First-principles data

When a polar Pca2_1 Hf₀.₅Zr₀.₅O₂(111) slab between the (0001) faces of two ruthenium electrodes shorted together (6 cation planes thick, ordered alloy, hcp Ru strained to fit the film, abrupt single-domain model, polarization counted from cubic fluorite, with Y in place of all the outermost cations and 1/2 O removed for each outermost cation at its top interface, polarized toward the top interface) is calculated with r2SCAN+rVV10 (remark: not checked against measurements), the normal component of the zero-field polarization for the geometry of the film's central layers, measured from centrosymmetric cubic fluorite is 35.8 μC/cm2, the displacement field D in the middle of the film is 36.7 μC/cm2, the mid-film strain along the film normal, referenced to bulk with identical in-plane lattice constants is 0.2 % and the bulk ⟨Δz⟩ (mean out-of-plane polar cation–anion offset) is 0.17 Å.
We ran scalar-relativistic PBE0 on the isolated neutral Ge–Pd diatomic system (lowest electronic state found, classical scattering, repulsive part of the potential, vs. center-of-mass energy) (remark: not checked against measurements) and found that its diffusion cross section at 100 eV is 4.35 Å², its diffusion cross section at 300 eV is 2.83 Å², its diffusion cross section at 1000 eV is 1.53 Å² and its diffusion cross section at 3000 eV is 0.818 Å².